| compound | symmetry | case | method | remark | net magnetic moment μ [μ_B/atom] | measured |
|---|---|---|---|---|---|---|
| MnAu6Cd | C2/m | - | GGA-PBEsol | - | 0.5 | - |
| Co2PtPd | Pmmm | cell parameters taken from Co2PtCu | HSE | - | 1.2 | - |
| NpSn3 | Pm-3m | under biaxial strain of +3% in the (001) plane | LDA | - | 0.0 | - |
| hexagonal MnNiSi | - | external pressure of 6 GPa | r²SCAN | - | 1.1 | MnNiSi (phase not stated) at ambient pressure: saturation moment per atom 0.837 μB (4.2 K, at 21.6 kOe) |
| MnFe6Ge6 | P6/mmm | - | N12 | - | 1.0 | - |
| Ce2SnO | P4/nmm | - | GGA-PBEsol | - | 0.4 | - |
| PtNO2F6 | Cmmm | - | r2SCAN-L | - | 0.1 | - |
| MnFe3Co3Pt | Pmm2 | under biaxial strain of +2.4% in the (010) plane | BEEF-vdW | - | 2.1 | - |
| Pt2NiZn | Pmmm | spins ferromagnetic | GGA-PBEsol | - | 0.2 | - |
| Cs2MoF5 | P4/mmm | - | HSE | - | 0.0 | - |
| CrZn3Se4 | P-43m | in the ferromagnetic phase | LDA | - | 0.5 | - |
| infinite-layer YNiO2 | - | - | HSE | doubtful | 0.2 | - |
| MgVF6 | I4/mmm | - | GGA-PBEsol | - | 0.1 | - |
| VW2Se4Te2 | P3m1 | - | rVV10 | - | 0.1 | - |
| Ru3Co2Rh3 | Pmm2 | external pressure of 7.5 GPa | GGA-PBEsol | doubtful | 0.2 | - |
| Fe5Ni6Al | Immm | - | GGA-PBEsol | - | 1.3 | - |
| LiRuPb2O6 | R3 | - | AM05 | - | 0.1 | - |
| CoNiSn | F-43m | - | WC | not the ground state | 0.5 | - |
| RuCoCu2Al2 | Fmm2 | - | HSE | - | 0.5 | - |
| LaNd2SnO | P4/mmm | - | LDA+U | - | 1.4 | - |
| CuCrO2 | P63/mmc | spins parallel | PBEsol+SOC | - | 0.7 | - |
| U2NiZnSn2 | P-6m2 | under biaxial strain of +1% in the (0001) plane | WC | - | 0.9 | - |
| Ag2CrGaO4 | C2/m | - | vdW-DF2 | - | 0.0 | - |
| UCuBi2 | P4/nmm | - | HSE | not the ground state | 0.6 | - |